Computed values

formula, case, functional, Bader charge of O (mean over 2 atoms 3.4 Å from the defect's centre) [e], Bader charge of Zr (one atom 3.5 Å from the defect's centre) [e], Bader charge of O (one atom 3.5 Å from the defect's centre) [e], Bader charge of O (one atom 4.2 Å from the defect's centre) [e], Bader charge of O (one atom 5.4 Å from the defect's centre) [e]
baddeleyite (ZrO2), "N atom occupying an O lattice site next to a Si atom occupying a Zr lattice site, charge +3, on the O site with 3 Zr at 2.05 to 2.16 Å", r2SCAN, -1.32, 2.64, -1.37, -1.30, -1.33